Task: estimate the HSE06 with r²SCAN's spin-orbit shift result for PtSeTe on HfS2 (remark: unreliable, as it has next to no gap).
Answer: calculated band gap of the bottom layer 2.007 eV and calculated band gap of the top layer 1.131 eV